Simulation summary

With BLYP, we obtain for the (001) surface of MnTe2 (Pa-3) (12.6 Å film) (remark: doubtful: it includes the strain energy of another functional's geometry) a γ_surf of -0.2 J/m^2.
Calculations on HfFeB4 (Cmmm) with PBEsol+DMFT yield a maximum long-time d-shell magnetic moment in the paramagnetic phase of 0.220 μB and a largest instantaneous d-shell magnetic moment of 1.665 μB.
With HSE12s, we obtain for Mn_{Co} in SnCo₂La₅ (Fmmm) (substituted fraction x = 1/8) a density of states N(E) averaged over approximately EF ± 0.4 eV of 0.812 states/eV per atom, a spin polarization near EF of -9.39 %, a net magnetic moment of the simulation cell (spin only) of 8.116 μB and a maximum site-projected spin moment of 4.088 μB.
Calculations on a slab cut parallel to the (100) plane of PdTa₈ (roughly 10 angstroms thick) with r²SCAN yield a density of states N(E) averaged over approximately EF ± 0.2 eV of 0.965 states/eV per atom.
Calculations on V_{Zn} (q = 0) in GaZnMg₆ (Amm2) (relative to the pure elements, supercell of 32 atoms) with HSE (remark: doubtful: it includes the strain energy of another functional's geometry) yield an energy of formation of 0.8 eV.
Calculations on Au_{Ag} in SnAg₃ (Pm-3m) (substituted fraction x = 1/24) with HISS (remark: doubtful) yield a density of states N(E) averaged over approximately EF ± 0.4 eV of 0.240 states/eV per atom.
Calculations on Zr_{Hf} (site 2 of 4) in Hf₄S₃Se₄Te (P3m1) (6.25% Zr doping) with optPBE-vdW (remark: doubtful: the k-mesh, or the interpolation on it, may be too coarse) yield a density of states N(E) averaged over approximately EF ± 0.4 eV of 0.176 states/eV per atom.
Calculations on Al₂ScB₃N₆ (P31m) with GGA-PBEsol yield a density of 3.391 g/cc, a ⟨dNN⟩ of 1.654 Å, a unit-cell edge length a of 5.078 Å, a unit-cell edge length c of 4.723 Å, an average distance between Al and its 4 nearest neighbours of 1.819 Å and an average distance between Sc and its 4 nearest neighbours of 2.017 Å.